According to r2SCAN+rVV10, the etch step (*N)2SiF2 + HCl(g) + H2O(g) → (*N)SiClF2 + *NH + H2O(g) (HCl breaking the Si-N back bond, with H2O as the proton's relay; once the site has reacted with 1 HF; the site also has a dative bond to *NH2) on (0001) face of beta-Si₃N₄ carrying 6.0 NH₂ and 6.0 NH groups per square nanometer (1.50 nm² cell) (remark: not checked against measurements; a lower adsorbed state, with the proton already passed, may exist) has a combined adsorption energy E_ads of both molecules in the pre-reaction complex (negative if favourable) of -1.09 eV.
At the r2SCAN+rVV10 level, the reaction O-VCl3* + H2O + H2O → O-VCl2(OH)* + HCl + H2O (co-reactant's ligand exchange; following O-H* + VCl4 → O-VCl3* + HCl; the grafted V is bonded to one O and one OH of the surface) on α-cristobalite SiO2(101) with 4.9 single silanols per nm² (1.63 nm² cell) (remark: not checked against measurements) shows a ΔE_coads, both molecules before reaction, negative means bound of -1.62 eV, an overall reaction energy, from separated reactants to separated products of 0.04 eV, a reaction energy ΔE, separated reactants → adsorbed products (before desorption) of -0.76 eV and a combined desorption energy of both gas-phase products of 0.80 eV.